Simulation summary

Task: estimate the DD-PBE0 on HSE06 geometries result for Mg on Zr's site next to Ta on Zr's site in monoclinic ZrO2 (P21/c) (charge 0, spin 1/2, about C1 symmetry, nucleus: O with 3 Zr at 2.06 to 2.22 Å, 2.64 Å from the atom with the most spin) (remark: this charge is never the stable one).
Answer: Fermi contact hyperfine coupling a_iso of ¹⁷O -14.0 MHz, ¹⁷O anisotropic hfi parameter (A∥ − a)/2 -11.5 MHz, ¹⁷O quadrupole coupling constant -1.48 MHz and spin-up minus spin-down electron count in the atom's Voronoi cell 0.067 electrons

Q: What does r²SCAN give for an O atom (bonded to 3 In and 1 Zn; 3.91 Å from the defect) at an O vacancy (charge +2; the missing O was bonded to 1 In and 3 Zn; nearest metals Zn at 1.9 Å, Zn at 2.3 Å, Zn at 2.4 Å, In at 2.5 Å and In at 3.3 Å) in amorphous In-Zn oxide (In:Zn = 2:1) (remark: such values missed their lab check; a learned potential made the glass)?
A: The C_Q(¹⁷O) is -2.18 MHz and the η (EFG) is 0.47.